Mn at the Σ17(410)[001] STGB in fcc Cu (0.79 nm² per solute atom) was studied in RPBE (remark: only its sign in r2SCAN was checked against measurements), where its ΔW_sep per solute atom (Rice-Wang), solute at the most stable site of either fracture surface, negative for embrittlement equals 0.43 eV.